HSE06 run on GeSc2Te4 in I-4m2, (100) surface, 5.8 Å film finished: E_surf = 0.16 J/m2
PBEsol run on SrLa7 in Immm, #71 finished: V/N = 36.1 A^3/atom
HSE06 run on double perovskite Ca2AlTaO6 finished: theoretical Eg = 5.91 eV
r2SCAN run on BiInMn2O6 in R3, Fe substituting for Mn (site 1 of 2), 1 in 8 finished: energy of substitution = 1.57 eV
WC run on ordered In2.5Al0.5N2P in P3m1, #156 (remark: doubtful: it includes the strain energy of another functional's geometry) finished: formation energy = -0.07 eV/atom
PBEsol run on NaAgF2 in C2/m, #12, (1 0 0) surface plane, 8.2 Å thin film finished: VBM depth below vacuum = 5.78 eV
LDA run on ordered Hf0.5Ti0.5Si2 in Pmma, #51, (1 0 0) surface plane, 9.0 Å thin film finished: electron work function = 4.46 eV
PBEsol+DMFT run on wolframite-type InVO4 finished: largest lasting magnetic moment of any d shell in the paramagnetic regime = 0.019 μB, largest instantaneous d-electron local moment = 1.454 μB
HSE06 run on Ta5Rh4Pt in P4/mmm, (110) surface, 6.0 Å film finished: theoretical Eg = 0.00 eV
r2SCAN run on Cs2LiAgBr3Cl in P4mm finished: formation energy = -1.71 eV/atom
HSE06 run on Mg2STe in I-42d, (110) surface, 10.7 Å film finished: electron affinity χ = 2.93 eV
PBE0-1/3 run on stannite Cu2CdSnS4 finished: theoretical highest occupied to lowest unoccupied eigenvalue gap = 2.574 eV
HSE06 run on Mg2CrAl3S8 in R-3m, #166, neutral Mg antisite on the Al site, 28-atom supercell finished: theoretical largest Eg near the Fermi energy = 2.112 eV, theoretical highest occupied to lowest unoccupied eigenvalue gap = 0.000 eV, total spin magnetic moment of the cell = 5 μB, largest local spin magnetic moment μ_spin = 2.991 μB
LDA run on MgCdSSe in Cm, (010) surface, 8.3 Å film finished: theoretical direct gap Eg,dir = 2.095 eV
HSE06 run on Co2NiAgAl4 in Cmmm, #65 finished: electronic DOS in a window of about ±0.2 eV centered on the Fermi energy = 0.334 states/eV per atom
r²SCAN+SOC run on WIrRh2 in Amm2, #38, neutral Rh vacancy (site 3 of 3), pure-element reservoirs, 32-atom supercell (remark: doubtful: it includes the strain energy of another functional's geometry) finished: E_form = 2.25 eV
r2SCAN run on HfTi2Sb in P21/m, #11 finished: V/N = 19.5 A^3/atom
PBEsol run on Ba6PtAu2Zn in R3, neutral Au vacancy (next to 1 Zn), 30-atom cell finished: electronic DOS in a window of about ±0.4 eV centered on the Fermi energy = 0.829 states/eV per atom
r²SCAN+rVV10 run on LiFeTi2O6 in R3, Zn substituting for Li, 1 in 4 (remark: not the ground state) finished: theoretical largest Eg near the Fermi energy = 1.741 eV, theoretical highest occupied to lowest unoccupied eigenvalue gap = 0.000 eV
r2SCAN run on CaCu2Al in R3m, #160, (11-20) surface plane, 4.2 Å thin film finished: E_surf = 1.14 J/m2
PBEsol run on Mg2GeO4 in Fddd, #70, neutral Mg vacancy, 28-atom supercell finished: total spin magnetic moment of the cell = 2 μB, largest local spin magnetic moment μ_spin = 0.230 μB
r2SCAN run on D019 MoCo3, Nb dopant on a Mo site, substituted fraction x = 1/6 finished: electronic DOS in a window of about ±0.4 eV centered on the Fermi energy = 0.685 states/eV per atom, spin polarization P close to the Fermi level = -2.01 %, total spin magnetic moment of the cell = 10.39 μB, largest local spin magnetic moment μ_spin = 0.783 μB
HISS run on H3OBr, neutral Br vacancy in a sheet, 35-atom cell (remark: doubtful) finished: electron affinity χ = 2.75 eV
LAK run on MgVO2 in I41/amd, #141 finished: theoretical largest Eg near the Fermi energy = 1.816 eV, theoretical highest occupied to lowest unoccupied eigenvalue gap = 1.816 eV
r2SCAN run on Sr2HfSnO6 in I4/m, #87, (1 0 0) surface plane, 8.5 Å thin film finished: VBM depth below vacuum = 6.24 eV
r2SCAN run on Sc2Fe3Si in P63/mmc, #194, Ge dopant on a Si site, substituted fraction x = 1/6 finished: electronic DOS in a window of about ±0.4 eV centered on the Fermi energy = 0.727 states/eV per atom, spin polarization P close to the Fermi level = -38.44 %, total spin magnetic moment of the cell = 31.83 μB, largest local spin magnetic moment μ_spin = 2.417 μB
PBEsol run on orthorhombic ZnSnN2 in Pna21 finished: theoretical direct gap Eg,dir = 0.170 eV
r2SCAN run on Hf3Cu6Ga5 in C2/m, #12, neutral Ga vacancy (5-fold site), 28-atom supercell finished: mean radial shift ⟨Δr⟩ of the defect's first neighbours (negative if inward) = -0.134 Å, maximum host-atom displacement Δr_max = 0.381 Å
PBEsol+DMFT run on CrRh4 in I4/m, #87 finished: largest lasting magnetic moment of any d shell in the paramagnetic regime = 1.354 μB, largest instantaneous d-electron local moment = 2.510 μB, mass enhancement factor = 1.698
PBEsol run on V5GaGe2 in I4/mcm, (101) surface, 6.4 Å film finished: electron work function = 4.28 eV
HSE06 run on Hf3Zr6Ti3Fe2Se4 in P31m (remark: doubtful: it includes the strain energy of another functional's geometry) finished: excess enthalpy over a mechanical mixture of P31m Hf3Zr3FeSe2 and P31m Zr3Ti3FeSe2 = 38.83 meV atom⁻¹
r2SCAN run on WSe6ICl6 in P-1, #2, neutral Se vacancy (site 3 of 3), 28-atom supercell finished: electronic DOS in a window of about ±0.4 eV centered on the Fermi energy = 0.576 states/eV per atom